Computed values

pristine Ru(0001), reaction [C2H3O2]* + MoCl5 → Cl* + [C2H3O2]MoCl4* at a full inhibitor layer of acetic acid (bound by AcOH → C2H3O2* + ½ H2; 7.6 per nm²), 1.57 nm² supercell, gas pressure 10 Pa by transition-state theory on rev-vdW-DF2//r2SCAN+rVV10 (remark: not checked against measurements; each molecule is taken to wait as the bound ion; the adsorbed precursor is ionized, so this holds only at about one per cell; the product can fall back, so it assumes a further step that takes 1 s; with estimated vibrations) → log10(net TOF / s⁻¹) at 250 °C, without competing reactions -17.8, log10(net TOF / s⁻¹) at 400 °C, without competing reactions -17.0, log10(net TOF / s⁻¹) at 550 °C, without competing reactions -16.5